crystal, system, theory, remark, result
monoclinic (P21/c) Hf0.5Zr0.5O2 with Y on 6.25% of the cation sites and W on 3.12% of the cation sites, "stress-free, one quasi-random Zr15Hf14Y2WO64 cell", DFT (LDA), not checked against measurements, average ion-clamped dielectric constant ε_∞ 5.19
acetylacetone (enol) adsorbed on α-cristobalite SiO2(101) with 4.9 NH2 per nm², 0.61 intact molecules per nm², ωB97M-V//r²SCAN+rVV10, "not checked against measurements; the surface is metastable, as it has a lower form", binding energy to the surface (negative if bound) -0.63 eV
"magnesium- and silicon-codoped wurtzite Al₀.₆₇Sc₀.₃₃N, with 2.08% and 2.08% of cation sites occupied, respectively", "unstressed single-domain crystal, disorder represented by a single Al₃₀Sc₁₆SiMgN₄₈ quasirandom cell", hybrid DFT (HSE06), not checked against measurements, elastic modulus C11 313 GPa; elastic modulus C12 147 GPa; elastic modulus C13 133 GPa; elastic modulus C33 208 GPa; elastic modulus C44 103 GPa
film of HfO₂ on SiO₂-covered Si(001), "interstitial O (charge -2; 3.1 Å into the amorphous SiO2 from the SiO2/HfO2 interface nearest the channel's upper face; nearest its centre are O at 0.0 Å, Si at 1.6 Å and Si at 1.6 Å) in a stack", PBEsol on HSE06 geometries, atoms' shifts narrowly missed their lab check; one small model of the interface; includes a wider rearrangement of the stack; atoms move off their sites, "change in O 1s binding energy on introducing the defect (initial-state model, 2-atom average for the higher-valued of 2 kinds of site 2.7 Å from the defect centre) -0.07 eV; change in initial-state Si 2p binding energy caused by the defect at one atom 3.7 Å from its centre -0.28 eV; change in initial-state Si 2p binding energy caused by the defect at one atom 3.8 Å from its centre 0.04 eV; change in O 1s binding energy on introducing the defect (initial-state model, single atom, lower in value of 2 kinds of site 4.1 Å from the defect centre) -0.30 eV; initial-state O 1s core-electron binding energy shift (ΔCEBE) induced by the defect on one atom lying 4.1 Å from its centre, the higher in value of 2 classes at that radius -0.11 eV; change in O 1s binding energy on introducing the defect (initial-state model, single atom, lower in value of 2 kinds of site 4.2 Å from the defect centre) -0.35 eV"